DFT results

1. CdCo2Ge (space group Fm-3m): PET-OMat-S (machine-learned potential) C11 166.8 GPa, C12 130.1 GPa, C44 -10.06 GPa
2. Cu3Au (space group Fm-3m): GGA-PBEsol (remark: doubtful: the cell is unstable against strain in DFT) C11 154.8 GPa, C12 174.0 GPa, C44 80.53 GPa